First-principles data

| formula | system | functional | remark | dopant segregation energy E_seg referenced to the film's middle layers (negative when segregation is favoured) [eV per Y] |
|---|---|---|---|---|
| a free-standing (001) film of 6 cation layers cut from monoclinic (P21/c) ZrO2 | 2×1 cell, bare, doped with 1 Y for Zr and 1 interstitial H per 54 Å² cell, dopants in the outermost cation layer | r2SCAN on r2SCAN+rVV10 geometries | the same calculation in r2SCAN+rVV10 missed its lab check | -1.411 |